DFT results

Task: estimate the PBEsol ΔSCF on r²SCAN+rVV10 geometries result for a C atom (in COS; bonded to O and S, and to O of the surface) of reacted COS (turned into CHO2S (with OH from the slab, on Hf)) on hydroxylated monoclinic HfO2(-111), with 2.3 terminal OH and 2.3 bridging OH per nm² (coverage 0.76 per nm²) (remark: its lab check passed, but had no case like this; other products may be lower; less sure, as electrons probably drifted into a level that the hole pulls down).
Answer: binding energy E$_{b}$ of the carbon 1s level with respect to the vacuum level of the surface without adsorbates (calibrated to one measured line) 293.98 eV

Q: What does DD-PBE0 on HSE06 geometries give for the N-O pair (N$_\text{P}$–O$_\text{P}$) in cubic indium phosphide (space group F$\bar{4}$3m, #216) (charge 0, spin 1/2, about Cs symmetry, nucleus: P with 4 In at 2.55 to 2.63 Å, 2.63 Å from the atom with the most spin, mean of 2 alike)?
A: The spin-up minus spin-down electron count in the atom's Voronoi cell is 0.069 electrons.

Task: estimate the LAK on r²SCAN geometries result for an O atom (bonded to 2 In and 3 Zn; 2.96 Å from the defect) at interstitial H (charge -1; as H on metal; nearest metals In at 1.8 Å, Zn at 2.7 Å, In at 2.8 Å, Zn at 2.9 Å and Zn at 2.9 Å) in amorphous In-Zn-O with In:Zn = 1:5 (remark: such values missed their lab check; a learned potential made the glass; usually not the lowest form at this charge; includes a lasting rearrangement of the glass).
Answer: oxygen-17 quadrupolar coupling C_Q 1.83 MHz

Task: estimate the rev-vdW-DF2//r²SCAN+rVV10 result for the ligand transfer O* + Hacnac → O-H* + acnac* (acnac = 4-iminopent-2-en-2-olate), which hands acnac to a top Si atom (originally bonded to 4 O) on amorphous SiO2 with 1.4 free OH per nm² (1.45 nm² cell) (remark: not checked against measurements; a higher saddle may lie on the way; another Si also takes a fifth neighbour, which the equation doesn't show; one patch of a glass that a learned potential made; the barrier may be largely the molecule's release from another site; the site is in a strained three-membered ring; the surface is metastable, as it has a lower form).
Answer: intrinsic activation energy (relative to the adsorbed reactant) 1.98 eV, transition-state energy relative to the separated reactants -0.12 eV and reverse barrier 0.77 eV

Q: What does r²SCAN + transition-state theory with a kT/h prefactor give for an O monovacancy near the interface of Al$_{2}$O$_{3}$-capped, As-terminated GaAs(001) (2.2 Å into the amorphous Al2O3 from interface 1, the upper As-terminated (001) face of GaAs against Al2O3, total charge +1, reaction: H in the O vacancy → the vacancy + H on a nearby anion) (remark: one path at one site in one model; more than one step, with one saddle converged; not checked against measurements)?
A: The log₁₀ of the forward reaction rate (s⁻¹) including zero-point energy at 125 °C is -11.6, the log₁₀ of the forward reaction rate (s⁻¹) including zero-point energy at 400 °C is -1.3, the log10 of the backward rate constant in s⁻¹, including ZPE correction, at 125 °C is 10.5 and the log10 of the backward rate constant in s⁻¹, including ZPE correction, at 400 °C is 11.7.

Task: estimate the HSE06 (partly with r²SCAN force constants) + T-matrix and Boltzmann transport result for Ga-site Au (Au$_\text{Ga}$) in rhombohedral indium gallium zinc oxide (space group R3m, #160) (ordered model, neutral, 1e20 defects/cm³) (remark: the same calculation in r2SCAN missed its lab check; the real, disordered material conducts heat much less well).
Answer: mode-averaged phonon-defect scattering rate at 2 THz with only the interatomic force constants (IFCs) perturbed 8.0 ns⁻¹

Q: What does HISS give for a defect pair of Si-site Sc and Si-site vanadium in 4H-silicon carbide (on the quasi-cubic site of Si and the quasi-cubic site of Si, net spin 1 μB at charge -1 and 2 μB at charge -2) (remark: the pair isn't bound at some charges; such barriers missed their lab check, and real ones can be far lower)?
A: The classical electron capture barrier at charge -1 from the configuration coordinate diagram is 0.12 eV and the Marcus barrier height for electron trapping at the defect with charge -1 is 0.12 eV.

Q: What does r²SCAN+rVV10 give for the band of the torsion of CH3 bonded to Si (mixed with the skeletal bend at OH bonded to two Al; 3 modes per cell) at the reacting site before the step O-SiMe3* + ZnEt2 → O-ZnEt* + SiMe3Et (earlier: SiMe3(NMe2) binds at O-H and loses NMe2 as HNMe2) on hydroxylated α-Al$_{2}$O$_{3}$(0001) with a bridging OH density of 15.3 nm⁻² (1.4 nm² cell) (remark: less sure, as it couples to atoms that were held)?
A: The assigned motion's contribution to the vibrational band is 52 %.

Task: estimate the r2SCAN result for Fe in an interstitial position (Fe$_\text{i}$) in wurtzite gallium nitride (charge +1, 3 unpaired electrons).
Answer: distance between Fe and its 3 nearest N neighbours 2.10 angstrom, longitudinal force constant Φ$_{L}$(Fe–N) for the 3 N atoms nearest to Fe 6.3 eV/Å², distance between Fe and its 3 nearest Ga neighbours 2.30 angstrom, longitudinal force constant Φ$_{L}$(Fe–Ga) for the 3 Ga atoms nearest to Fe 9.1 eV/Å², iron–nitrogen separation for the 4th to 6th closest neighbouring nitrogen atoms 2.52 angstrom and bond-stretching force constant k between Fe and its 4th through 6th closest N atoms 1.2 eV/Å²

Task: estimate the PBEsol on HSE06 geometries result for Al-site Cd (Cd$_\text{Al}$) in 2H-aluminum nitride (charge 0, spin 1/2, about C3v symmetry, nucleus: Cd with 4 N at 2.12 to 2.26 Å, part of the defect, 2.26 Å from the atom with the most spin).
Answer: spin-up minus spin-down electron count in the atom's Voronoi cell 0.062 electrons

Q: What does HISS give for V_O near the Al$_{2}$SiO$_{5}$/GaN(0001) interface (0.8 Å into the amorphous Al2SiO5 from interface 1, the Ga face, (0001), of GaN against Al2SiO5, at a site bonded to 2 Al + 1 Ga) (remark: one site in one model; the same calculation in HSE06 missed its lab check)?
A: The thermodynamic charge-state transition energy (+1/0) from the valence band top of GaN is 3.28 eV.

Task: estimate the r²SCAN + transition-state theory result for an O vacancy holding one H in amorphous In-La oxide (In:La = 5:1) (mean over sites) (remark: a learned potential made the glass; not checked against measurements; in r2SCAN it would probably ionise first at some sites).
Answer: log10 of the hop rate (s⁻¹) for the lowest-barrier H jump between metal atoms, charge state +1, 100 °C -16.3, log10 of the hop rate (s⁻¹) for the lowest-barrier H jump between metal atoms, charge state +1, 250 °C -7.8 and log10 of the hop rate (s⁻¹) for the lowest-barrier H jump between metal atoms, charge state +1, 400 °C -3.1

Task: estimate the HSE06 result for interstitial O near the interface of amorphous HfO2 on amorphous In3GaZn2O8 (5.1 Å into the amorphous HfO2 from interface 1, bonded to 3 Hf + 1 O at charge +2, bonded to 3 Hf at charge -2) (remark: one site in one model; includes a wider rearrangement of the stack; the defect moves or rebonds away from this site; this method missed its lab check).
Answer: disproportionation energy U_eff for 2 D^q → D^(q+1) + D^(q−1), q = -1 -0.47 eV

Task: estimate the HSE06 result for polar orthorhombic (Pca21) Hf0.5Zr0.5O2 with Gd on 6.25% of the cation sites, Ge on 3.12% of the cation sites and compensating vacancies on 1.56% of the O sites (stress-free, one quasi-random Zr15Hf14Gd2GeO63 cell, single domain, axis 1 the long one and 3 along the polarization as counted from fluorite) (remark: not checked against measurements).
Answer: d31 -3.2 pm/V, d32 -2.0 pm/V, d15 -0.6 pm/V and d24 9.4 pm/V

Task: estimate the r2SCAN result for Ge segregant at the Σ11 (113)[1$\bar{1}$0] STGB in fcc Rh (substituting for Rh 2.3 Å from the boundary plane, one solute atom per 0.84 nm²) (remark: this method missed its lab check).
Answer: impurity segregation energy with respect to the substitutional position in bulk Rh (negative = attractive) 0.06 eV

Q: What does RPBE//rev-vdW-DF2 give for c-C(CH$_{2}$CH$_{3}$)CH$_{2}$CH$_{2}$CHCH/Ir(100) (remark: the same calculation in rev-vdW-DF2 missed its lab check)?
A: The formation energy w.r.t. CH$_{4}$(g) + H$_{2}$(g) is 6.88 eV.